Simulation summary

As substituting for S (site 1 of 3) in WMoS3Te [P-6m2] (1 in 18) was studied in PET-OMat-S (machine-learned potential) (remark: doubtful: it includes the strain energy of another functional's geometry), where its substitution energy equals 1.50 eV.